compound; symmetry; system; method; remark; result
In₂Ga₂AlP₅; Cm; -; PET-OMat-S (machine-learned potential); -; volume 22.9 Å³ per atom
TaTiSe₄; P6̄m2; -; optB88-vdW; -; density of states within about 0.4 eV of the Fermi level 0.595 states/eV per atom
ThCr2Si2-type SrCo₂P₂ (101); -; 3.5 Å slab; WC; doubtful; "density of states within about 0.2 eV of the Fermi level 0.754 states/eV per atom; spin polarisation near the Fermi level -44.97 %"
Mo4S5Se3; P3m1; neutral Mo-on-Se antisite (site 3 of 3), 36-atom cell; HSEsol; -; "calculated widest gap near the Fermi level 0.285 eV; calculated gap between filled and empty levels 0.285 eV; net spin moment of the cell 2 μB; largest spin moment on one atom 2.230 μB"
HfCoNiSi2; I-4m2; (100) surface, 3.7 Å film; GGA-PBEsol; doubtful: it includes the strain energy of another functional's geometry; surface energy 2.33 J/m²
NaSbO₂ (001); C2/c; 8.7 Å slab; TPSS; -; electron affinity 2.60 eV
SnGe3Se4; -; sheet; HSE06@PBE; doubtful; electron affinity 3.22 eV
MgGeO₃ (100); C2/m; 12.4 Å slab; RPBE; -; surface energy 0.21 J/m²